Simulation summary

Within HSE06 hybrid DFT, hydrogen interstitial (H_i) in a-In-Ga-Zn-O with In:Ga:Zn = 3:1:2 (168-atom cell, configuration 3, Fermi energy at the conduction band edge, ½H2 reference) (remark: a learned potential made the glass; the activation energy is too high, to judge by measurements; corrected for the glass's own relaxation) is found to have a combined formation (lowest) and long-range migration energy, E_f + Eb, in the +1 charge state of 0.07 eV.